Within optB88-vdW, HfVS4 in C2/m is found to have a net magnetic moment of 0.2 μB per atom.